First-principles data

Formula; Symmetry; System; Functional; Remark; ¹⁷O principal hyperfine coupling constant (smallest in magnitude) [MHz]; ¹⁷O principal hyperfine coupling constant (middle by magnitude) [MHz]; Largest-magnitude principal value of the ¹⁷O hyperfine tensor [MHz]; Core spin-polarisation contribution to A_iso(¹⁷O) [MHz]
rutile SnO2; P42/mnm; Mo on Sn's site, charge +1, spin 1/2, about D2h symmetry, nucleus: O with 1 Mo at 1.95 Å and 2 Sn at 2.15 Å, 1.95 Å from the atom with the most spin, mean of 2 alike; DFT-HSE06; -; 0.40; 1.94; 5.71; -2.67
C-type Y₂O₃; -; germanium dopant on an yttrium site, charge 0, spin 1/2, on the Y site with 6 O at a mean 2.28 Å, about C3 symmetry, nucleus: O with 3 Y at 2.17 to 2.23 Å, 2.62 Å from the atom with the most spin, mean of 3 alike; DFT-HSE06; this charge is never the stable one; -29.8; -29.8; -55.3; 6.53
monoclinic HfO₂; No. 14; pair made of a silicon dopant on a hafnium site and a lanthanum dopant on a hafnium site, charge 0, spin 1/2, about C1 symmetry, nucleus: O with 3 Hf at 2.05 to 2.12 Å, 2.68 Å from the atom with the most spin; DFT-HSE06; a lower, rearranged state exists; -1.42; -1.55; -12.0; 2.73
hexagonal La₂O₃; No. 164; pair made of an oxygen vacancy defect and an yttrium dopant on a lanthanum site, charge +1, spin 1/2, on the O site with 6 La at a mean 2.73 Å, about Cs symmetry, nucleus: O with 1 Y at 2.26 Å and 3 La at 2.37 to 2.50 Å, 3.65 Å from the atom with the most spin, mean of 2 alike; DFT-HSE06; -; -4.02; -4.06; -8.96; 1.03
beta-Ga2O3; C2/m; Ca on Ga's site next to Cl on O's site, charge +1, spin 1/2, on the O site with 3 Ga at a mean 1.91 Å and the Ga site with 6 O at a mean 2.00 Å, about C1 symmetry, nucleus: O with 3 Ga at 1.83 to 1.95 Å, 2.97 Å from the atom with the most spin; DFT-HSE06; -; -0.07; -0.21; -14.5; 3.81
wurtzite AlN; P63mc; B on Al's site next to O on N's site, charge 0, spin 1/2, about Cs symmetry, nucleus: O with 3 Al at 1.82 to 1.83 Å, part of the defect, 2.96 Å from the atom with the most spin; DFT-HSE06; -; -0.07; -0.08; -0.80; 0.04
alpha-quartz SiO₂; No. 154; pair made of lithium in an interstitial position and a boron dopant on a silicon site, charge +1, spin 1/2, about C1 symmetry, nucleus: O with 1 Si at 1.67 Å and 1 Li at 1.90 Å, with the most spin; DFT-HSE06; -; 88.1; 89.2; -310; 111
monoclinic ZrO₂; No. 14; manganese dopant on a zirconium site, charge +2, spin 1/2, about C1 symmetry, nucleus: O with 3 Zr at 2.06 to 2.14 Å, 5.3 Å from the atom with the most spin; DFT-HSE06; "the ground state is unsure; may be spin-contaminated"; -1.34; -1.69; 33.9; -10.1
θ-Al₂O₃; No. 12; pair made of hydrogen in an interstitial position and hydrogen in an interstitial position, charge -1, spin 1/2, about C1 symmetry, nucleus: O with 3 Al at 1.76 to 1.86 Å, 2.34 Å from the atom with the most spin; DFT-HSE06; this charge is never the stable one; -23.9; -23.9; -45.6; 5.35
argutite (GeO₂); -; pair made of an oxygen vacancy defect and a silicon dopant on a germanium site, charge +1, spin 1/2, about C2v symmetry, nucleus: O with 3 Ge at 1.88 to 1.90 Å, 1.88 Å from the atom with the most spin, mean of 2 alike; DFT-HSE06; this charge is never the stable one; -21.1; -21.1; -33.2; 2.78
rutile TiO₂; -; technetium dopant on a titanium site, charge +1, spin 1, about C2 symmetry, nucleus: O with 2 Ti at 1.95 to 1.96 Å and 1 Tc at 1.99 Å, 1.99 Å from the atom with the most spin, mean of 2 alike; DFT-HSE06; -; -3.03; 6.21; -7.29; 4.81
diamond (C); -; pair made of a substitutional oxygen impurity and a substitutional oxygen impurity, charge -1, spin 1/2, about Cs symmetry, nucleus: O with 2 C at 1.38 Å, part of the defect, 2.04 Å from the atom with the most spin; DFT-HSE06; -; -146; -147; -195; 10.7